Compound, Space group, Case, Theory, Remark, Density of states within about 0.2 eV of the Fermi level [states/eV per atom]
TlFeSe2, "C2/m, #12", -2% strain applied along the [010] axis, optB86b-vdW, not the ground state; doubtful, 0.691